We ran DD-RSH-CAM on interstitial lithium in zincblende AlAs (F4̄3m) and found that its shortest Li–As separation, defect charge +1 is 2.46 Å.
We ran r2SCAN on Li on Ga's site in zinc-blende GaAs (F-43m) and found that its shortest Li–As separation, defect charge -2 is 2.37 Å and its Li dopant offset from the lattice site at q = -2 is 0.12 Å.
When lithium at the gallium position in CuAu-ordered Ga₀.₅Al₀.₅As (ordered alloy) is calculated with DD-RSH-CAM, the shortest Li–As separation, defect charge 0 is 2.40 Å, the Li dopant offset from the lattice site at q = 0 is 0.02 Å, the shortest Li–As separation, defect charge -1 is 2.42 Å, the Li dopant offset from the lattice site at q = -1 is 0.02 Å, the shortest Li–As separation, defect charge -2 is 2.43 Å and the Li dopant offset from the lattice site at q = -2 is 0.03 Å.